{"formula": "CrMoSi4", "sg": "C2/m, monoclinic", "xc": "r2SCAN meta-GGA", "V/N [Å3/atom]": 12.5}
{"formula": "F8InMg2Na", "sg": "Cmmm, orthorhombic", "xc": "r2SCAN meta-GGA", "V/N [Å3/atom]": 12.4}